Cs$_{2}$BaMgI$_{2}$Br$_{4}$ [I4/mmm] by DFT (PBEsol) => CBM effective mass 0.30 m₀